Calculated properties

melt-quenched amorphous InGaZnO4 (quench rate 3 K/ps), Zn atom (bonded to 4 O at 1.94 to 2.05 Å), quenched sample no. 8, free of defects
functional: r2SCAN with semicore states
remark: such values missed their lab check; a learned potential made the glass
zinc-67 quadrupolar coupling C_Q: 19.9 MHz